Simulation summary

ScInAl$_{2}$N$_{4}$ in Pm | DFT (r2SCAN) | E$_{mix}$ (ref. InAlN$_{2}$ and ScAlN$_{2}$, both Pmn21) 10.70 meV per atom